{"compound": "CsCaMnCl6", "space_group": "C2, No. 5", "system": "Se dopant on a Cl site (Se_Cl) (site 1 of 3), substituted fraction x = 1/18", "method": "r2SCAN meta-GGA", "length of lattice vector a [angstrom]": 6.783, "length of lattice vector b [angstrom]": 11.40, "lattice constant c [angstrom]": 7.676, "mean shortest interatomic distance from the doping site [angstrom]": 2.368, "per-atom volume change ΔV/V0 [%]": -1.708}
{"compound": "copper(II) tantalate(100) surface", "space_group": "P-1, No. 2", "system": "film 10.9 angstroms in thickness", "method": "HSE06 hybrid DFT", "remark": "not the ground state", "net magnetic moment μ [μ_B/atom]": 0.11}